First-principles data

According to SevenNet-l3i5 (machine-learned potential), BaSrLa$_{2}$N$_{2}$O$_{2}$ (space group R3m, rhombohedral) (R3m chemical order, 10% hetero-pairs) has an E − E(R3m order, 40% unlike pairs) of 46.56 meV per atom.
According to DFT (r2SCAN), MgHg$_{2}$ZnTe$_{4}$ (space group R3m, rhombohedral) (R3m chemical order, 20% hetero-pairs) has an E − E(R3m order, 40% unlike pairs) of 1.207 meV per atom.